DFT results

Calculations on tetragonal LaMn₄Ga₈ (I4/mmm) with r²SCAN yield a Mn quadrupolar coupling constant C_Q (absolute value) of 34.4 MHz and a highest nuclear quadrupole resonance frequency of manganese of 10.1 MHz.